First-principles data

When a near-interface O dangling bond bonded to two Al for a-Al₂O₃ on 1L-MoS₂ (1.7 Å into the amorphous Al2O3 from interface 1, Fermi level at the VBM of monolayer MoS2, against H2 molecules) is calculated with r2SCAN+rVV10 (remark: one site in one model; not checked against measurements), the formation energy of the charge state -1 defect from the hydrogen-passivated site is 2.97 eV.